| crystal | space group | system | functional | remark | result |
|---|---|---|---|---|---|
| Al(N(CH3)2)2(MeCp) adsorbed on Al-terminated D023-ZrAl3(110) | - | - | rev-vdW-DF2 | - | shortest bond from adsorbate Al to surface Al 2.78 Å; minimum adsorbate–surface Al–Zr distance 2.99 Å; minimum adsorbate–surface N–Al distance 2.02 Å; d_max(C-C) within the adsorbate 1.50 Å; adsorbate Al–C bond length 2.13 Å; longest Al–N bond in the adsorbed species 2.01 Å |
| zinc-blende GaAs | F-43m | As on Ga's site next to B on Ga's site, in its lowest form at each charge | HSE | - | double donor level (+1/+2) above E_v 0.37 eV; pressure coefficient of the (+2/+1) transition level relative to the valence band maximum 5 meV/GPa; d(E_C − E_T)/dp, +2/+1 level 112 meV/GPa |
| gas-phase ligand exchange between Ti(CH3CH(CH3)O)4 and Si2H6 yielding Ti(CH3CH(CH3)O)3(SiH3) and SiH3OCH(CH3)2 | - | - | r2SCAN-D4//ωB97X-D3(BJ) | not checked against measurements | enthalpy of reaction at 298 K 59.4 kJ mol⁻¹ |
| amorphous In-Ga-Zn oxide (In:Ga:Zn = 2:1:2) | - | O atom (bonded to 1 In and 3 Zn; 2.88 Å from the defect) at interstitial H (charge +1; as a hydroxyl; nearest metals Zn at 2.5 Å, Ga at 2.5 Å, Zn at 2.5 Å, In at 2.7 Å and In at 2.7 Å) | r²SCAN | not checked against measurements; a learned potential made the glass; includes a lasting rearrangement of the glass; without the cell's charged background, about 0.2 eV higher per unit of positive charge; with the core hole its sign may differ | initial-state O 1s core-level binding energy shift relative to the O average in the defect-free film -0.03 eV; defect-induced initial-state shift in the O 1s binding energy of the same atom 0.04 eV |
| α-cristobalite SiO2(101) surface with a single-silanol density of 4.9 nm⁻² | - | reaction O-Fe(iPr-amd)* + H2 → O-FeH* + HiPr-amd (co-reactant's ligand exchange; following O-H* + Fe(iPr-amd)2 → O-Fe(iPr-amd)* + HiPr-amd; the grafted Fe is bonded to one O and one OH of the surface; iPr-amd = N,N'-diisopropylacetamidinato), cell cross-section 1.63 nm² parallel to the surface | r2SCAN+rVV10 | - | r(Fe-H), bond formed, in the product geometry 1.62 Å |
| F-modified Ru(0001) (4.0 F nm⁻² added to the bare surface) | - | recoil ejection of F from the surface, F sitting 0.01 Å below the top atom, 3-fold coordinated to substrate Ru, kicked straight out along the normal, lateral cell area 0.76 nm², 0 K | r²SCAN | - | mean d_F-Ru to the surface prior to the kick 2.26 Å; Bader charge on the kicked F atom before the kick -0.66 e; mean partial charge from Bader analysis on the ruthenium attached to it before momentum transfer 0.15 e |
| (0001)-oriented wurtzite-phase ZnO, surface-hydroxylated to 5.6 bridging OH groups/nm² | - | O atom (in OH; bonded to H, and to 3 Zn of the surface) of reacted HCOOH (split into OH (on Zn) and CHO (on O and Zn)), surface concentration Γ = 0.92 nm⁻² | r2SCAN ΔSCF on r2SCAN+rVV10 geometries | the slab has an unscreened polarization field; the slab's own field lowers the top's lines by roughly 0.2 eV against the substrate's; other products may be lower | O 1s binding energy (referenced to the vacuum level of the adsorbate-free surface, calibrated to one measured line) 534.51 eV; O 1s BE shift from the substrate signal 1.23 eV; initial-state O 1s chemical shift referenced to the substrate signal 0.15 eV |
| amorphous Si3N4 with 4.3 NH2/nm² and 4.3 NH/nm² | - | band of the antisymmetric Si-C stretch of CH3 bonded to Si (mixed with the antisymmetric Si-N stretch of N bonded to three Si; the higher in wavenumber of 2 such; one mode per cell) at the reacting site after the step N-H* + SiMe3(NMe2) → N-SiMe3* + HNMe2, cell covering 1.2 square nanometres | GGA-PBEsol | one small patch, and a learned potential made the glass; the product may have lower forms | d_avg of the bonds involved in the stretching mode 1.878 Å |